{"formula": "Cu16B15PSe16S16", "sg": "P1", "xc": "r²SCANh", "calculated band-gap energy (incl. SOC) [eV]": 1.51, "volumetric mass density [g/cm^3]": 4.95, "energy relative to the most stable decomposition products [meV atom⁻¹]": 51}
{"formula": "Mg8Hg6AlRuTe16", "sg": "#8", "xc": "hybrid DFT (HSE06)", "calculated band gap [eV]": 0.69}
{"formula": "(001)-oriented Be2Sn3Se3S3Cl4 surface", "sg": "#2", "xc": "DFT (r2SCAN)", "specific surface energy [J m⁻²]": 0.01}
{"formula": "HfVO3", "sg": "#148", "case": "neutral missing vanadium atom (Va(V))", "xc": "r²SCAN+U", "total magnetic moment change ΔM upon vacancy formation [Bohr magnetons]": 1}